DFT results

When the Feᵢ defect in β-Si₃N₄ (charge -2, spin 1, about Cs symmetry) is calculated with HSE06, the integrated spin density summed over all Fe sites is 2.43 electrons, the integrated spin density summed over all N sites is -0.09 electrons and the integrated spin density summed over all Si sites is -0.34 electrons. We ran PBEsol on Ca and Ta co-doped wurtzite AlN (25% and 12.5% of cation sites, respectively) (stress-free, one quasi-random Al30Ca12Ta6N48 cell, single domain) (remark: the same calculation in r2SCAN+rVV10 missed its lab check) and found that its d33 is 31.4 pm/V, its d31 is -9.8 pm/V, its d15 is -4.7 pm/V and its clamped-film piezoelectric coefficient d33,f along c is 17.53 pm/V.